Simulation summary

BP (F-43m) with a substitutional sulfur concentration of 2.7×10²¹ cm⁻³ (6.25% of the phosphorus sublattice), periodic array of neutral dopants, at the undoped r2SCAN lattice, site symmetry -43m by r2SCAN (remark: not checked against measurements) → mean nearest-neighbor distance of S 1.995 Å, displacement of S from the lattice site 0.00 Å, mean nearest-neighbor distance of the replaced atom in the undoped host 1.964 Å